Computed values

Q: What does DFT-r2SCAN give for TiPt3Cu2 in No. 65?
A: The density is 15.06 g/cm^3, the mean distance to the closest neighbouring atom is 2.666 Å, the a-axis lattice constant is 3.935 Å, the b lattice parameter is 11.79 Å, the c lattice constant is 3.611 Å and the mean Cu-site bond distance (CN = 12) is 2.708 Å.

Q: What does DFT-r2SCAN give for CaMgAuSi2 in No. 119?
A: The density is 5.473 g/cm^3, the mean distance to the closest neighbouring atom is 2.610 Å, the a-axis lattice constant is 4.207 Å, the c lattice constant is 10.89 Å and the mean Ca-site bond distance (CN = 16) is 3.315 Å.

Q: What does DFT-r2SCAN give for La6HfNbBi10 in No. 162?
A: The density is 9.721 g/cm^3, the mean distance to the closest neighbouring atom is 3.155 Å, the a-axis lattice constant is 9.875 Å, the c lattice constant is 6.461 Å and the mean Hf-site bond distance (CN = 8) is 3.070 Å.

Task: estimate the DFT-r2SCAN result for Zr2Sn in No. 194.
Answer: density 7.546 g/cm^3, mean distance to the closest neighbouring atom 2.944 Å, a-axis lattice constant 5.059 Å, c lattice constant 5.979 Å and first-shell ⟨d⟩ at the Zr site 3.191 Å

Q: What does r²SCAN+D3(BJ) give for AlP5N5As in No. 187?
A: The density is 3.333 g/cm^3, the mean distance to the closest neighbouring atom is 1.992 Å, the a-axis lattice constant is 3.379 Å, the c lattice constant is 16.47 Å and the mean P-site bond distance (CN = 3) is 2.001 Å.

Task: estimate the DFT-r2SCAN result for SnSiC4As8 in P-43m.
Answer: density 1.220 g/cm^3, mean distance to the closest neighbouring atom 1.877 Å, a-axis lattice constant 10.26 Å and first-shell ⟨d⟩ at the As site 1.744 Å

Task: estimate the DFT-r2SCAN result for Ti3Ru5Al2 in No. 123.
Answer: density 8.334 g/cm^3, mean distance to the closest neighbouring atom 2.618 Å, a-axis lattice constant 3.044 Å, c lattice constant 15.11 Å and first-shell ⟨d⟩ at the Ru site 2.724 Å

Q: What does DFT-r2SCAN give for Mg4La2PtLi in Amm2?
A: The density is 4.861 g/cm^3, the mean distance to the closest neighbouring atom is 2.862 Å, the a-axis lattice constant is 8.403 Å, the b lattice parameter is 4.456 Å, the c lattice constant is 10.53 Å and the mean Li-site bond distance (CN = 9) is 2.994 Å.